formula, space group, method, r2SCAN+SOC band gap [eV]
CaN2OW, No. 4, r2SCAN with spin-orbit coupling, 1.23
InAl4As5, P21, r2SCAN with spin-orbit coupling, 1.84